DFT results

At the transition-state theory on r2SCAN+rVV10 level, a single Si adatom on clean InAs(110) (remark: this method missed its lab check on barriers; a lower site may have been missed; the adatom is metastable, as it's lower once it enters or rearranges the surface) shows a surface-diffusion hop rate per path, second-lowest-barrier direction, 25 °C of 0.00011 s⁻¹, a surface-diffusion hop rate per path, second-lowest-barrier direction, 100 °C of 0.30 s⁻¹, a surface-diffusion hop rate per path, second-lowest-barrier direction, 250 °C of 2500 s⁻¹ and a surface-diffusion hop rate per path, second-lowest-barrier direction, 400 °C of 380000 s⁻¹.
According to DFT-HSE06, a Ga-for-Si substitution neighboring the H interstitial (Ga_Si–H_i) in 4H-CSi (space group P6_3mc) (4H polytype, charge -1, spin 1/2, on the quasi-cubic site of Si, about Cs symmetry, nucleus: C with 3 Si at 1.85 to 1.87 Å, 1 Ga at 2.01 Å and 1 H at 2.07 Å, 2.07 Å from the atom with the most spin, mean of 2 alike) (remark: this charge is never the stable one) has a ¹³C Fermi contact term a of 29.3 MHz, an axial component b of the carbon-13 hyperfine tensor (A∥ = a + 2b) of 4.76 MHz, a spin-up minus spin-down electron count in the atom's Voronoi cell of 0.045 electrons, an integrated s spin density inside the atomic PAW sphere of 0.005 electrons and a PAW-sphere p spin population of the atom of 0.022 electrons.
At the RPBE on r2SCAN geometries level, Ga diffusion via vacancies in Al3Nb (space group I4/mmm) (on Al's site, paired with a vacancy of Al) (remark: not checked against measurements; activation energies built on it missed their lab check) shows an activation energy for migration within the (001) plane of 0.95 eV, an upper bound on the migration barrier for three-dimensional diffusion of 1.14 eV and an energy of the highest solute–vacancy exchange transition state above the lowest-energy solute–vacancy pair of 0.77 eV.
At the DFT-r2SCAN level, a Zn atom (bonded to 4 O at 1.88 to 2.12 Å) in amorphous In-Ga-Zn-O (In:Ga:Zn = 3:2:1) (defect-free, quenched sample 6) (remark: such values missed their lab check; a learned potential made the glass) shows a ⁶⁷Zn NMR quadrupolar coupling parameter C_Q of 29.8 MHz and an EFG tensor asymmetry of 0.82.
According to ωB97M-V/C-PCM//B3LYP-D4, F⁻-mediated splitting of GeH2F-SiH3 (SiGe model cluster) at its Ge–Si bond under aqueous conditions (3 further explicit waters, etchant at 1 mol/L, direct path with no adduct) (remark: this method missed its lab check; the change with temperature is unreliable; ωB97M-V's barriers for Ge and SiGe are far above those from measured etch rates) has a log₁₀(k_TST/s⁻¹) per bond (80 °C, [etchant] = 1 M) of -8.3.
At the DFT-r2SCAN level, a Cr-for-Al substitution (CrAl) in ordered In0.5Al0.5P (space group P-4m2) shows a number of unpaired electrons (q = +1) of 2, a number of unpaired electrons (q = 0) of 3, a number of unpaired electrons (q = -1) of 4, a number of unpaired electrons (q = -2) of 5, an on-site magnetic moment of Cr in the +1 charge state, integrated over the PAW sphere of 2.32 Bohr magnetons and an on-site magnetic moment of Cr in the 0 charge state, integrated over the PAW sphere of 2.78 Bohr magnetons.
According to optB88-vdW//rev-vdW-DF2, the reaction Rh(EtCp)(chd)* → Rh(chd)* + (EtCp)* on Rh(111) precovered with 7.6 CO per nm² (1.57 nm² cell, chd: 1,3-cyclohexadiene) (remark: the same calculation in rev-vdW-DF2 missed its lab check on clean surfaces' barriers; a lower path may have been missed; DFT didn't follow the whole path) has an activation barrier relative to the adsorbed reactant of 0.36 eV.
According to r2SCAN ΔSCF, a Hf-for-La substitution neighboring a N-for-O substitution (HfLa–NO) in A-type La2O3 (charge 0, on the O site with 4 La at 2.37 to 2.45 Å, atom: O with 1 Hf at 2.02 Å and 3 La at 2.47 to 2.65 Å, 2.0 Å from the defect) (remark: such values missed their lab check) has an O 1s core-level shift relative to the same site in the perfect crystal of 0.52 eV, a ΔEB(O 1s) relative to the perfect-crystal O site average of 0.65 eV, an O 1s initial-state CLS vs. the equivalent site in defect-free bulk of 0.45 eV and a final-state contribution to the O 1s core-level shift relative to the same site in the perfect crystal of 0.07 eV.
At the DFT-r2SCAN level, an O atom (bonded to 2 In and 2 Ga at 1.87 to 2.40 Å) in amorphous In-Ga-Zn-O (In:Ga:Zn = 5:1:6) (defect-free, quenched sample 6) (remark: such values missed their lab check; a learned potential made the glass) shows a ¹⁷O quadrupole coupling constant (C_Q) of 3.03 MHz and an EFG tensor asymmetry of 0.21.
According to rev-vdW-DF2 on r2SCAN+rVV10 geometries, the reaction Ta-N + NH3 → Ta-NH2 + H-N of one molecule with one Ta-N bond in amorphous Ta3N5 (at one 2.2 Å bond picked for a low transition state and for a low product, with the attacked Ta bonded to 6 N, and the leaving N to 3 Ta at angles of 94° and 172° to the bond) (remark: not checked against measurements; a learned potential made the glass; other bonds change too; the search is unsure in glasses with a metal) has a pre-reactive complex energy relative to the separated reactants (free molecule and empty glass) of 0.73 eV.
According to r2SCAN+rVV10, the TiN/Al0.67Sc0.33N/TiN stack in short circuit ((0001)-oriented wurtzite film, Ti-terminated (111) electrodes) (8 cation planes thick, ordered alloy with zigzag chains of the rarer cation, rock-salt TiN strained to fit the film, single domain, with Y in place of all the outermost cations at its top interface, polarized away from the top interface, at the interface that the polarization points away from) (remark: not checked against measurements; the electrode is strained by up to 5.6%; the film reconstructed here) has a surface density of contacts between the film's N and the electrode's Ti of 25.3 per nm², a min. contact length (film N to electrode Ti) of 1.89 angstrom, an avg. contact length, film N to electrode Ti of 2.11 angstrom, a surface density of contacts between the film's Y and the electrode's Ti of 43.4 per nm², a min. contact length (film Y to electrode Ti) of 2.99 angstrom and an avg. contact length, film Y to electrode Ti of 3.51 angstrom.
According to HISS + one-dimensional multiphonon theory with HSE06 coupling, a W-for-Hf substitution neighboring the H interstitial (W_Hf–H_i) in ordered Hf0.5Zr0.5O2 (space group Pc) (net spin 1 μB at charge 0 and 2 μB at charge -1, in a metastable form at charge 0) (remark: such values missed their lab check badly, and real capture can be far faster) has an electron capture cross section by direct multiphonon emission at 300 K for the defect in charge state 0 of 1.7e-16 cm².